Computed values

Q: What does HSE give for the complex formed by a tin dopant on a hafnium site and a tungsten dopant on a hafnium site in monoclinic hafnium(IV) oxide (space group P2_1/c) (charge 0, spin 1, about C1 symmetry, nucleus: Hf with 7 O at 2.05 to 2.25 Å, 3.42 Å from the atom with the most spin)?
A: The atomic spin population (Voronoi partitioning) is 0.005 electrons and the d-projected spin magnetization within the atom's PAW sphere is 0.004 electrons.

Task: estimate the PBEsol on HSE06 geometries result for the complex formed by a phosphorus dopant on a silicon site and a titanium dopant on a silicon site in 4H-carborundum (4H polytype, charge 0, spin 1/2, on the quasi-cubic site of Si and the quasi-cubic site of Si, about C1 symmetry, nucleus: Si with 4 C at 1.84 to 1.91 Å, 3.02 Å from the atom with the most spin).
Answer: atomic spin population (Voronoi partitioning) 0.008 electrons